At the r2SCAN level, PtPdCuS4 in No. 74 shows a mean Bader basin volume (Cu) of 14.2 Å³, a mean Bader basin volume (Pd) of 14.6 Å³, a mean Bader basin volume (Pt) of 15.5 Å³ and a mean Bader basin volume (S) of 20.0 Å³.